Computed values

Q: What does PET-MAD-S 1.6 (machine-learned potential) give for the scandium gallium yttrium nitride Sc2GaY2N5 (I4/mmm, No. 139) (+0.5% axial strain in the [100] direction)?
A: The V/N is 13 Å^3/atom.